DFT results

r²SCAN+rVV10 run on MgCu2SiTe4 (I-42m), (0 0 1) surface plane, terminated by a half-occupied layer of Cu, with 2 Te beneath finished: tensile surface stress averaged over directions = 0.1 N/m